Computed values

crystal	symmetry	system	method	remark	result	observed
ordered PtGe₀.₅Si₀.₅	Pmc2₁	(001) biaxial strain, ε = -2%	PBE	doubtful: the k-mesh, or the interpolation on it, may be too coarse	density of states within about 0.2 eV of the Fermi level 0.247 states/eV per atom	-
cubic AgTaO₃	-	(001) biaxial strain, ε = +4.5%	HSEsol	-	calculated smallest direct gap 3.234 eV	-
Co2P-type MnFeP	-	-	PBE	-	formation energy -0.6 eV/atom	-
Sn₃SO₆	Cmcm	lattice parameters set to Pb₃SO₆ values	r2SCAN+rVV10	doubtful	hole mass (harmonic mean over directions) 4.680 m_e	-
tetragonal Ru₂Si₃	P-4c2	-	HSE06@PBE	-	calculated smallest direct gap 0.850 eV	band gap 0.44 eV (tetragonal (high-temperature), high-temperature phase, from resistivity, resistivity vs temperature)
Sr₂TiSnO₆ (strontium titanium tin oxide)	I4/m	under uniaxial strain of +3% in the [110] direction	vdW-DF-C09	-	volume 13 Å³/atom	-
PbSn2Se3	P-3m1	-1.5% uniaxial strain along [0001]	PBEsol	-	energy relative to the unstrained cell 0.912 meV/atom; uniaxial stress, positive in tension -0.700 GPa	-
BO2N	-	sheet	PBEsol	doubtful	electron affinity 7.3 eV	-
orthorhombic PtSi	Pnma	+3% biaxial strain in the (001) plane	PET-OMAD-S (machine-learned potential)	-	energy relative to the unstrained cell 21.05 meV/atom; mean in-plane stress, positive in tension 7.052 GPa	-
L12 VIr₃	-	-	revPBE	-	formation energy -0.5 eV/atom	-
intermetallic ZnTiIr₂	Fm-3m	(111) biaxial strain, ε = -2.4%	PBE	-	energy relative to the unstrained cell 24.55 meV/atom; mean in-plane stress, positive in tension -11.73 GPa	-
Cd2SSe	Pm	-1.5% uniaxial strain along [100], other dimensions held	PBEsol	-	hole mass (harmonic mean over directions) 0.237 m_e; energy relative to the unstrained cell 1.832 meV/atom; uniaxial stress, positive in tension -1.194 GPa	-